| Compound | Space group | System | Method | Remark | Result |
|---|---|---|---|---|---|
| PdV2Se6 | C2/m | - | r2SCAN+rVV10 | - | crystal density 6.21 g/cm3; decomposition energy (negative if stable) 51 meV/atom; atomisation energy per atom 4.02 eV atom⁻¹; N(E_F) 0.25 per eV per atom |
| LiSn3Te5Y | R3m | - | HSE06+D3 | - | formation energy per atom -0.78 eV atom⁻¹ |
| AuBSe2 | I-42d | - | r2SCAN+rVV10 | - | magnetic moment per atom 0.00 μB per atom |
| β-digallium triselenide | - | - | strained cells' stresses (r2SCAN) | - | P-wave modulus (AMSET input) 65 GPa |
| Ga3Rh5O12 | R3 | temperature: 300 | Boltzmann equation in r2SCAN | - | average lattice thermal conductivity at 300 K (r2SCAN) 24.0 W/m·K; r2SCAN BTE phonon thermal conductivity κ_ph in the direction of poorest heat conduction at 300 K 23.89 W/m·K; κ_L anisotropy (max/min) at 300 K from the r²SCAN phonon BTE 1.02; average phonon linewidth-to-frequency ratio at 300 K from the Boltzmann transport equation with r2SCAN 0.85 %; r2SCAN BTE coherent share of κ_lat at 300 K 1.50 % |
| B4DyNi | Pbam | - | r2SCAN | - | formation energy per atom -0.59 eV atom⁻¹ |
| H2OSr2 | P-3m1 | - | r2SCAN | - | electron band mass 0.83 m₀ |
| rock-salt tin arsenide | - | - | r2SCAN+rVV10 | - | modulus of rigidity 44 GPa; Young's modulus E 110 GPa |
| GeMo2Ti(311) surface | Fm-3m | - | PBEsol | - | work function φ 3.98 eV |
| AgInSe4Zn2 | I-42m | temperature: 300 | Boltzmann equation in PET-MAD, on a structure that the potential relaxed and DFT didn't | - | mean phonon thermal conductivity κ_ph at 300 K from the Peierls-Boltzmann equation with a learned interatomic potential 2.24 W/m·K; κ_ph at 300 K along the most thermally conductive direction, from the BTE using a machine learning potential (MLP) 2.35 W/m·K; lowest directional lattice thermal conductivity at 300 K from the Boltzmann transport equation with a machine-learning interatomic potential 2.02 W/m·K; ratio of κ_L along the most conductive direction to that along the least conductive at 300 K (Boltzmann transport, ML interatomic potential) 1.16; Tr(κ_L)/3 of the isotope-pure crystal at 300 K from the phonon Boltzmann equation with an ML interatomic potential 2.26 W/m·K; avg. phonon linewidth/frequency (300 K, BTE, ML potential) 2.69 % |
| Bi2O3 | P-421c | - | r2SCAN | without LO-TO splitting | highest phonon wavenumber at q = 0 (without LO–TO splitting) 634 cm^-1 |
| Al4Co3Fe3Si2 | Imm2 | - | PBEsol | - | crystal density 6.49 g/cm3; decomposition energy (negative if stable) 7 meV/atom; N(E_F) 0.18 per eV per atom |
| BaBiCdMgSb | P3m1 | - | r2SCAN | - | crystal density 6.00 g/cm3; atomisation energy per atom 2.69 eV atom⁻¹ |
| Ni5HfO4(BO3)2 | Pnma | - | r2SCAN+U | - | crystal density 6.17 g/cm3; decomposition energy (negative if stable) 2 meV/atom |
| cubic Th3P4-type titanium(IV) nitride | - | - | r2SCAN | - | average volume per atom 9.1 A^3/atom |
| PbYBi3Si3O13 | P63 | temperature: 300 | HSE06 | - | κ_L along c at 300 K (HSE06, phonon BTE) 1.00 W/m·K |